Calculated properties

r2SCAN+rVV10 gives the etch step (*Si)3SiH + HCl(g) → (*Si)2SiHCl + *SiH (HCl breaking the Si-Si back bond) on Si(111) with one H on each top Si atom (cell area 1.15 nm²) a change in zero-point energy from the adsorbed state to the transition state of -0.04 eV, a ZPE(TS) − ZPE(separated reactants) of -0.02 eV, a ΔZPE of adsorption before reaction of 0.02 eV and a zero-point vibrational energy correction to the reaction energy, separated reactants to product of 0.08 eV. r2SCAN+rVV10 gives the reaction O-H* + Ru(EtCp)(dmpd) → O-Ru(EtCp)* + Hdmpd (first ligand exchange; dmpd = 2,4-dimethylpentadienyl) on α-Al2O3(0001), hydroxylated, 15.3 bridging OH groups/nm² (surface supercell of 1.37 nm²) (remark: the saddle covers only part of the step) a ΔE_ZPE of the intrinsic activation barrier (adsorbed state → TS) of -0.06 eV and a zero-point correction to E_TS, with the separated reactants as the zero of energy of -0.05 eV. r2SCAN+rVV10 gives the etch step CF4(g) → CF3 (on 1 O) + F (on 1 Zr) (CF4 breaking its C-F bond) on clean m-ZrO2(-111) (cell area 1.33 nm²) a change in zero-point energy from the adsorbed state to the transition state of -0.05 eV, a ZPE(TS) − ZPE(separated reactants) of -0.03 eV, a ΔZPE of adsorption before reaction of 0.02 eV and a zero-point vibrational energy correction to the reaction energy, separated reactants to product of 0.03 eV. r2SCAN+rVV10 gives the reaction C (second layer) + Si (top layer) → C (top layer) + Si (second layer) (direct exchange between the top two layers; the two bonded atoms swap places directly, with no adatom or vacancy to help) on Cl-passivated Si(001)-(2×1) with −1.5% biaxial in-plane strain (surface supercell of 2.29 nm²) a ΔE_ZPE of activation of -0.04 eV and a ΔE_ZPE of the reaction of 0.00 eV. r2SCAN+rVV10 predicts that the reaction H* + H* → H2(g) (recombinative desorption) at neighbouring atoms of two dimers in one row (Ge-H and Ge-H) on H-passivated Ge(001)-(2×1) with +1.5% biaxial in-plane strain (surface supercell of 2.64 nm²) has a ΔE_ZPE of activation of -0.10 eV and a zero-point vibrational energy (ZPVE) correction to the reaction energy for forming the separated products of -0.13 eV. r2SCAN+rVV10 predicts that the etch step (*O)2SiF2 + CF3(g) → (*O)SiF2(CF3) + *O• (CF3• breaking the Si-O back bond, from the Si side) on amorphous SiO2 surface with 4.1 fluorine atoms per square nanometer (initial bond lengths of one Si at the site: Si–F 1.56, 1.58 Å and Si–O 1.60, 1.61 Å, 1.61 Å bond cleaved, 1.45 nm² cell) (remark: one patch of a glass that a learned potential made; one site of one small amorphous model; the surface is metastable, as it has a lower form) has a vibrational zero-point correction to ΔE‡ with respect to the pre-reaction adsorption complex of -0.05 eV, a ZPE correction to E_TS (referenced to the separated reactants) of -0.03 eV, a ΔZPE for reactant adsorption of 0.03 eV and a change in zero-point energy from the separated reactants to the product of -0.01 eV. r2SCAN+rVV10 gives the etch step *Pt + *F → PtF(g) (the Pt is an adatom, and takes F from the terrace) on Pt(111) with 0.9 F per nm² on its terrace (1.07 nm² cell) (remark: another form of the site takes a further ligand with no barrier; its electronic state is in doubt; the saddle may be that of another motion) a ZPE correction to E_a of -0.01 eV. r2SCAN+rVV10 predicts that the ligand transfer F* + BCl3 → Cl* + BFCl2, which hands Cl to a top Hf atom (originally bonded to 6 F) on HfF4(100) (cell area 1.52 nm²) has a change in zero-point energy from the adsorbed state to the transition state of -0.02 eV, a ZPE(TS) − ZPE(separated reactants) of 0.01 eV, a ΔZPE of adsorption before reaction of 0.03 eV and a change in zero-point energy from the separated reactants to the separated products of 0.02 eV.